## (100)-oriented tetragonal Ru2CuAl3 surface [P4/nmm, tetragonal], 4.2 Å thick film
DFT (PBEsol) results
γ_surf: 2.12 J/m²

## (100)-oriented orthorhombic MgPb4S4Se surface [Imm2, orthorhombic], 6.1 Å thick film
DFT-LDA results
γ_surf: 0.86 J/m²

## (10-11)-oriented trigonal PtAg surface [P-3m1, trigonal], 9.3 Å thick film
r2SCAN+SOC results
remark: doubtful: it includes the strain energy of another functional's geometry
γ_surf: 1.53 J/m²

## (100)-oriented orthorhombic Sn2SbSe4 surface [Fdd2, orthorhombic], 6.9 Å thick film
r2SCAN+rVV10 results
remark: doubtful: it includes the strain energy of another functional's geometry
γ_surf: 0.38 J/m²

## (100)-oriented orthorhombic CaRuGa2 surface [Pnma, orthorhombic], 11.0 Å thick film
r2SCAN-L results
remark: doubtful: it includes the strain energy of another functional's geometry
γ_surf: 1.26 J/m²

## (001)-oriented tetragonal PtPd8 surface [I4/mmm, tetragonal], 5.8 Å thick film
BEEF-vdW results
remark: doubtful: it includes the strain energy of another functional's geometry
γ_surf: 1.50 J/m²

## (100)-oriented orthorhombic TaMo3CN surface [Imm2, orthorhombic], 6.4 Å thick film
DFT (PBEsol) results
γ_surf: 2.34 J/m²

## (001)-oriented orthorhombic lithium superoxide surface [Pbca, orthorhombic], 11.0 Å thick film
vdW-DF3-opt1 results
remark: doubtful: it includes the strain energy of another functional's geometry
γ_surf: 0.48 J/m²

## (10-10)-oriented hexagonal V5Cr surface [P6_3/mmc, hexagonal], 8.5 Å thick film
r2SCAN+rVV10 results
γ_surf: 3.03 J/m²

## TaWSi4 [P4/mmm], (110) surface, 4.6 Å film
r2SCAN meta-GGA results
γ_surf: 2.27 J/m²

## Fr5AuBr4 [I4/mmm], (100) surface, 5.2 Å film
HSE06 hybrid DFT results
γ_surf: 0.13 J/m²

## (010)-oriented monoclinic TlInF3 surface [C2/m, monoclinic], 6.5 Å thick film
DFT-LDA results
remark: doubtful: it includes the strain energy of another functional's geometry
γ_surf: 0.48 J/m²